Calculated properties

Nb3VMo8 in Immm, no. 71; DFT (r2SCAN); unscreened plasma energy of free electrons 6.66 eV; least unscreened plasma energy over polarisations 6.39 eV; lowest plasmon 11.10 eV; plasmonic quality −ε1/ε2 at 633 nm 0.01; sunlight absorbed by an opaque piece 34 %; daylight through a 10 nm film 15 %
K3Ag2CdCl9 in P-3m1, no. 164; r2SCAN+rVV10; unscreened plasma energy of free electrons 1.73 eV; least unscreened plasma energy over polarisations 1.47 eV; lowest plasmon 1.95 eV; width of clear window above plasmon 3.09 eV; sunlight absorbed by an opaque piece 66 %; daylight through a 10 nm film 94 %